Calculated properties

| compound | space group | measured | method | formation energy per atom [eV per atom] |
|---|---|---|---|---|
| SrPb3 | R-3m | - | r²SCAN | -0.4 |
| CuSbCl6 | R3, #146 | - | r2SCAN+rVV10 | -0.9 |
| ordered Zr0.5Ti0.5O2 | I-4m2, #119 | ZrTiO4 (Pbcn): formation enthalpy = -2024.1 kJ/mol (298 K) | r²SCAN | -3.5 |
| Ga5Al7O18 | P1 | - | r²SCAN | -2.8 |
| MoMn2O6 | P4_2/mnm, #136 | - | r2SCAN+rVV10 | -2.1 |
| Cs2Hg3Te2O10 | C2/m | - | r²SCAN | -1.0 |
| BaCo(CO3)2 | R-3m | - | r²SCAN | -1.9 |
| KAuSn2Sb | I4mm | - | GGA-PBE | -0.3 |
| Sb2O3 | C2/m | Sb2O3 (cubic, Fd-3m): formation enthalpy = -708.8 kJ/mol (298 K) | r2SCAN+rVV10 | -1.4 |
| BiNiO(BO3) | Pnma | - | r2SCAN+U | -1.8 |
| BeLiB3N4 | P-6m2, #187 | - | r2SCANh | -1.2 |
| ULaSi2Te6 | P2/c, #13 | - | GGA-PBE | -0.5 |
| PbSr2F6 | P-3m1, #164 | - | r²SCAN | -3.7 |
| Ag2MnSnTe4 | I-42m | - | r²SCAN | -0.3 |
| RuCaSr2O6 | P2_1/c, #14 | - | GGA-PBE | -2.2 |
| AlLaF6 | R-3m, #166 | - | GGA-PBEsol | -3.8 |
| In4Y3Eu | I4/mmm, #139 | - | r²SCAN | -0.6 |
| CsZn2F5 | P-62m | - | GGA-PBE | -2.4 |
| Ra2SrUO6 | I4/m | - | r²SCAN | -3.3 |
| Pd3Li | Cmmm, #65 | - | GGA-PBEsol | -0.3 |
| RhCoFeSi | F-43m, #216 | - | r²SCAN | -0.4 |
| HgTi2B2F2 | P-3m1, #164 | - | r2SCAN+rVV10 | -1.8 |
| Na3La2B3O9 | Amm2, #38 | - | r²SCAN | -2.9 |
| PbHgO2 | R-3m | - | r²SCAN | -0.8 |
| BaO | R3m | BaO (cubic, Fm-3m): formation enthalpy = -548.1 kJ/mol (298 K) | r²SCAN | -2.7 |
| ZnNiF5 | C2 | - | r2SCAN+U | -2.1 |
| VNbO2 | Cmmm, #65 | - | r²SCAN | -2.2 |
| V2PdS4 | I-4m2, #119 | - | r²SCAN | -0.9 |
| LaNiAs | P63/mmc | - | GGA-PBE | -1.1 |
| silicon(II) bromide (SiBr2) | R-3, #148 | - | r2SCAN+D4 | -0.7 |
| Cs3OCN | R3c, #161 | - | r²SCAN | -0.7 |
| Rh7Fe9 | Pm-3m, #221 | - | r²SCAN | -0.2 |